Calculated properties

Q: What does r²SCAN give for ScNiIn (space group P-62m)?
A: The interband ε2 at 0.5 eV is 33, the interband ε2 at 0.75 eV is 33, the interband ε2 at 1 eV is 31, the interband ε2 at 1.25 eV is 24, the interband ε2 at 1.5 eV is 24 and the interband ε2 at 2 eV is 25.

Task: estimate the r²SCAN result for Ba₅Zn₄Ga (space group P4/mmm).
Answer: average volume per atom 33.8 Å³/atom

Task: estimate the r²SCAN result for Ba₂AuGe (space group Cmcm).
Answer: bare plasma frequency ωpl 3.04 eV, r.m.s. Fermi speed 4.73 ×10⁵ m/s, bulk resistivity × electron mean free path 26.5 ×10⁻¹⁶ Ω m², minimum plasma energy ħω_p 0.77 eV, largest principal plasma frequency 3.88 eV and resistivity scaling figure of merit ρλ for the best axis 17.7 ×10⁻¹⁶ Ω m²

Q: What does r²SCAN give for Ti₂AuZn₃ (space group Fmmm)?
A: The bare plasma frequency ωpl is 2.76 eV, the r.m.s. Fermi speed is 3.27 ×10⁵ m/s, the bulk resistivity × electron mean free path is 22.2 ×10⁻¹⁶ Ω m², the minimum plasma energy ħω_p is 1.64 eV, the largest principal plasma frequency is 4.12 eV and the resistivity scaling figure of merit ρλ for the best axis is 10.5 ×10⁻¹⁶ Ω m².

Q: What does r²SCAN+rVV10 give for C2H12N2O7P2 (space group P-1)?
A: The electron DOS effective mass is 0.75 mₑ, the effective density of states for electrons at room temperature is 1.6e+19 cm^-3, the energy difference between the first and second conduction bands is 1.14 eV, the mh is 11 mₑ, the effective hole mass for density of states calculations is 12 mₑ and the valence-band effective DOS at room temperature is 1.1e+21 cm^-3.

Task: estimate the r²SCAN+U result for Ba₂NpHfO₆ (space group C2/m).
Answer: average Bader charge of Ba 1.57 e, average Bader charge of Np 2.47 e, average Bader charge of Hf 2.68 e and average Bader charge of O -1.38 e

Task: estimate the r²SCAN result for Ti₆Sn₂N (space group Fm-3m).
Answer: lightness (L*) 77, color coordinate a* 1, yellowness (b*) 5 and CIE 1976 a,b chroma 5

Task: estimate the r²SCAN result for colquiriite-type lithium strontium aluminum fluoride.
Answer: stiffness coefficient c11 106 GPa, stiffness coefficient c12 40.6 GPa, stiffness coefficient c13 48.9 GPa, stiffness coefficient c33 105 GPa, stiffness coefficient c44 45.8 GPa and stiffness coefficient c15 20.8 GPa

Q: What does r²SCAN+U give for InCrO₄ (space group Cmcm)?
A: The stiffness coefficient c44 is 49.4 GPa, the stiffness coefficient c55 is 53.6 GPa and the stiffness coefficient c66 is 32.2 GPa.

Q: What does r²SCAN give for Pd₆GaAl (space group P4/mmm)?
A: The bare plasma frequency ωpl is 4.77 eV, the r.m.s. Fermi speed is 4.08 ×10⁵ m/s, the bulk resistivity × electron mean free path is 10.2 ×10⁻¹⁶ Ω m², the minimum plasma energy ħω_p is 4.44 eV, the largest principal plasma frequency is 4.93 eV and the resistivity scaling figure of merit ρλ for the best axis is 9.84 ×10⁻¹⁶ Ω m².

Task: estimate the r²SCAN result for Pb₃Cu₃(PO₄)₄ (space group C2/c).
Answer: saturation magnetic polarisation Js 0.033 T

Task: estimate the r²SCAN result for Dy₅B₂C₅ (space group P4/ncc).
Answer: average volume per atom 14.8 Å³/atom

Task: estimate the r²SCAN result for Ni₅GaAs₂ (space group Immm).
Answer: mean Ni Bader volume 11.2 Å3, mean Ga Bader volume 13.0 Å3 and mean As Bader volume 15.9 Å3

Q: What does r²SCAN give for MgAl₄O₇ (space group C2/c)?
A: The electron DOS effective mass is 0.41 mₑ, the effective density of states for electrons at room temperature is 6.6e+18 cm^-3, the energy difference between the first and second conduction bands is 3.20 eV, the mh is 4.5 mₑ, the effective hole mass for density of states calculations is 4.0 mₑ and the valence-band effective DOS at room temperature is 2e+20 cm^-3.

Task: estimate the r²SCAN+rVV10 result for Tl₃CrSb₂Te₆ (space group C2/m).
Answer: density of states at the Fermi energy 0.029 per eV per atom

Q: What does r²SCAN give for TaZnGaAl (space group I-4m2)?
A: The stiffness coefficient c11 is 231 GPa, the stiffness coefficient c12 is 132 GPa, the stiffness coefficient c13 is 69.9 GPa, the stiffness coefficient c33 is 245 GPa, the stiffness coefficient c44 is 98.1 GPa and the stiffness coefficient c66 is 152 GPa.